DFT results

With optPBE-vdW, we obtain for trigonal Co2AlSi2 [P-3m1, no. 164] a density of states N(E) averaged over approximately E_F ± 0.2 eV of 0.307 states/eV per atom.

Calculations on monoclinic TlInPBi [Cc, no. 9] with HSE yield an energy of mixing ΔE_mix (reference states: In2PBi and Tl2PBi, both in space group I-42d) of 3.084 meV per atom.

Calculations on SbPO4 [Cmcm] with OFR2 yield a conduction-band effective mass of 0.68 m_e.

Calculations on trigonal Ba2TiMnSe6 [P-3m1, no. 164] (+0.75% biaxial strain in the (0001) plane) with r²SCAN (remark: not the ground state) yield a calculated E_g of 0.0 eV.